the aqueous oxidation of the Si-H bond of SiH(SiH3)2-H (a cluster model of silicon) by H2O2, 4 further explicit waters, etchant at 1 mol/L, multistep oxidation
functional: r2SCAN-D4/SMD//B3LYP-D4
remark: this method missed its lab check
Gibbs free energy of the reactant complex relative to the separated reactants at 25 °C: 26.1 kJ/mol
Gibbs free energy of the intermediate (adduct) relative to the separated reactants at 25 °C: 95.4 kJ/mol
Gibbs free energy change from the free reactants to the second transition state (H–O bond forms as the Si–H and O–O bonds break) at 25 °C: 100.9 kJ/mol
Gibbs free energy of the product complex relative to the separated reactants at 25 °C: -383.0 kJ/mol